Crystal	Symmetry	System	Theory	Remark	Result
Co$_{2}$LaGe$_{2}$	I4/mmm	-	HSE	-	DOS near E$_{F}$ (about ±0.2 eV) 0.267 states/eV per atom
SnNiLa	P4/nmm	-	HSE	doubtful: it includes the strain energy of another functional's geometry	heat of formation -0.5 eV per atom
Mg2SeS	P-4m2	4 + 4 superlattice	WC	-	volume 25 Å³/atom
Sc$_{2}$S	P4/nmm	-	HSE	without LO-TO splitting	top zone-centre optical mode 351 cm⁻¹
RhZrHf$_{2}$	P4/mmm	-	HSEsol+SOC	-	DOS near E$_{F}$ (about ±0.2 eV) 0.676 states/eV per atom; average band velocity magnitude at E$_{F}$ 4.108 10⁵ m/s
ZrNa$_{2}$RbKS$_{3}$Se	Cm	-	GGA-PBEsol	-	heat of formation -1.3 eV per atom
In$_{5}$NP$_{2}$As$_{2}$	R3m	-	r²SCAN	-	cell length a 4.110 Å; c-axis lattice parameter 50.58 Å; mass density 5.385 g/cm³; mean nearest-neighbour distance 2.464 Å; shortest bond length from In to its first coordination sphere 2.163 Å; maximum distance from In to its first-shell neighbors 2.631 Å
BeZnTe2	P-4m2	+0.8% uniaxial strain along [110]	GGA-PBEsol	-	E(ε) − E(0) 0.259 meV per atom; σ$_{uniaxial}$ (tensile > 0) 0.452 GPa
SnGe$_{4}$	R3m	-0.8% uniaxial strain along [0001]	r²SCAN	-	volume 25 Å³/atom
InV$_{2}$	I4/mmm	-	r2SCAN+rVV10	-	DOS near E$_{F}$ (about ±0.2 eV) 0.630 states/eV per atom; average band velocity magnitude at E$_{F}$ 3.820 10⁵ m/s
Au$_{4}$Cs$_{6}$BrCl	I4/mmm	-	rev-vdW-DF2	-	heat of formation -0.9 eV per atom
Al$_{2}$CdSeTe$_{3}$	P1	-	HISS+SOC	-	calculated band-gap energy 2.7 eV
Au$_{3}$In$_{2}$P$_{5}$	R3m	-	r²SCAN	-	DOS near E$_{F}$ (about ±0.2 eV) 0.511 states/eV per atom; polycrystalline shear modulus in the Voigt-Reuss-Hill approximation 9.75 GPa; E$_{VRH}$ 28.14 GPa; elastic stiffness c11 111.2 GPa; elastic stiffness c12 77.68 GPa; elastic stiffness c13 66.93 GPa
Ga$_{4}$Mo$_{2}$Ti$_{5}$Hf	C2/m	+0.8% biaxial strain in the (001) plane	GGA-PBEsol	-	lowest optical phonon frequency at Γ (imaginary shown as negative) 83.76 cm⁻¹
AuGaSn	F-43m	-	GGA-PBEsol	-	volume 22 Å³/atom
InGa2Al2N5	Imm2	-	r²SCAN	-	heat of formation -0.9 eV per atom
TaLiNaCsS$_{4}$	I$\bar{4}$	at 2 GPa	vdW-DF3-opt2	-	volume 25 Å³/atom
Si$_{2}$TeS$_{3}$	C2	-	PET-OMAD-S (machine-learned potential)	-	volume 25 Å³/atom
MoCrSn$_{2}$S$_{8}$	P3m1	-	LDA+SOC	not the ground state	DOS near E$_{F}$ (about ±0.4 eV) 0.256 states/eV per atom; maximum site-projected spin moment 0.233 Bohr magnetons; maximum absolute local orbital moment 0.002 Bohr magnetons
In$_{2}$CuAuSe$_{4}$	I$\bar{4}$	-	HSE	-	volume 26 Å³/atom
CaNiCN	P4/nmm	-	HSE	doubtful: it includes the strain energy of another functional's geometry	heat of formation -0.4 eV per atom
Ga$_{2}$PtCuSr	I$\bar{4}$m2	-	HSE	-	DOS near E$_{F}$ (about ±0.2 eV) 0.383 states/eV per atom
Ga$_{4}$NP$_{2}$Bi	Pmm2	-	GGA-PBEsol	without LO-TO splitting	top zone-centre optical mode 421 cm⁻¹
AlGaBP$_{3}$	P3m1	-	GGA-PBEsol	doubtful	static ε$_{r}$ 11
GaAgPtPd	I4/mmm	+2% biaxial strain in the (001) plane	GGA-PBEsol	-	volume 15 Å³/atom
γ-CuTi-type AgTi	-	-	HISS	doubtful	DOS near E$_{F}$ (about ±0.2 eV) 0.291 states/eV per atom; average band velocity magnitude at E$_{F}$ 4.513 10⁵ m/s
TaPd6Zn	P4/mmm	-	r²SCAN	-	cell length a 3.923 Å; c-axis lattice parameter 7.734 Å; mass density 12.34 g/cm³; mean nearest-neighbour distance 2.746 Å
RhV$_{8}$	I4/mmm	+2.4% uniaxial strain along [001]	optB86b-vdW	-	DOS near E$_{F}$ (about ±0.2 eV) 1.108 states/eV per atom
BaPtTlSn2	Imm2	-	r²SCAN	-	mass density 9.235 g/cm³; mean nearest-neighbour distance 2.870 Å; cell length a 4.870 Å; b 5.076 Å; c-axis lattice parameter 11.26 Å; average distance from the Tl site to its 2 nearest neighbors 2.778 Å
ZnTa$_{5}$	P$\bar{6}$2m	-	GGA-PBEsol	-	heat of formation 0.2 eV per atom
Zn$_{5}$Ta	P$\bar{6}$2m	on the lattice of TaAu5	WC	-	DOS near E$_{F}$ (about ±0.2 eV) 0.807 states/eV per atom
MgCN2	R-3m	+2% biaxial strain in the (0001) plane	GGA-PBEsol	-	E(ε) − E(0) 4.290 meV per atom; avg. in-plane stress (+ = tension) 3.247 GPa